## amorphous InGaZnO_x (In/Ga/Zn molar ratio 1/3/2), O atom (bonded to 1 In, 1 Ga and 1 Zn at 1.81 to 2.10 Å), quenched sample no. 5, free of defects
LAK on r²SCAN geometries results
remark: such values missed their lab check; a learned potential made the glass
¹⁷O quadrupolar coupling constant C_Q: 4.06 MHz

## ZrO2:Ce (Pca2₁, Ce on 6.25% of cation sites), (111)-oriented film at 0% epitaxial strain, biaxial, one Zr30Ce2O64 special quasirandom structure, uniform switching through the Pbcm phase, oxygen ions passing through the cation planes
r²SCAN results
remark: the same calculation in r2SCAN+rVV10 missed its lab check; real films switch at far lower fields
intrinsic Ec from the steepest slope of the path (forward): 14.3 MV/cm
intrinsic coercive field for backward switching, from the steepest slope of the energy path: 14.3 MV/cm

## Ga2O3 (amorphous), Ga atom (bonded to 4 O; to 5 O without the defect; 2.65 Å from the defect) at interstitial H (charge +1; as a hydroxyl; nearest metals Ga at 2.4 Å, Ga at 2.6 Å, Ga at 2.6 Å, Ga at 3.1 Å and Ga at 3.4 Å)
r²SCAN results
remark: not checked against measurements; a learned potential made the glass; includes a lasting rearrangement of the glass; without the cell's charged background, about 0.2 eV higher per unit of positive charge; with the core hole its sign may differ
Ga 1s binding energy shift without final-state effects, relative to the Ga average in the defect-free film: 0.43 eV
Ga 1s BE shift (initial state only, same atom, defective minus pristine): 0.25 eV

## Ag in place of one Si atom 0.6 Å below the Co/Si-terminated CoSi(100) surface, Ag relaxes off the site
rev-vdW-DF2 results
perpendicular height of silver measured from the outermost atoms of the clean surface: 0.79 Å
off-center displacement of Ag: 1.44 Å
minimum Ag–Co interatomic distance: 2.47 Å
minimum Ag–Si interatomic distance: 2.68 Å
q_Bader(Ag): -0.07 e
largest atomic displacement in the host lattice: 0.13 Å